We ran r2SCAN + spin-orbit coupling on CdAlBiTe (space group R3m) (remark: The undoped crystal's own electrons and holes change the coefficient by 10 μV/K or more up to 10¹⁸ per cm³ at 300 K, up to 10¹⁹ at 600 K and up to 10¹⁹ at 900 K, and the second set's often at heavier doping and lower temperature too. Those values, of which some even have their sign reversed, hang on the gap, and on giving electrons and holes the same relaxation time. r2SCAN can close a real gap. HSE06 gives these bands a gap of 0.08 eV) and found that its σ/τ at zero doping and T = 300 K is 0.32 ×10¹⁸ per Ω m s, its σ/τ at zero doping and T = 600 K is 0.84 ×10¹⁸ per Ω m s and its σ/τ at zero doping and T = 900 K is 1.5 ×10¹⁸ per Ω m s.

When CaAg2GeSe4 (space group I222) is calculated with HSE06 + spin-orbit coupling, the σ/τ at zero doping and T = 300 K is 4.8e-06 ×10¹⁸ per Ω m s, the σ/τ at zero doping and T = 600 K is 0.0062 ×10¹⁸ per Ω m s and the σ/τ at zero doping and T = 900 K is 0.091 ×10¹⁸ per Ω m s.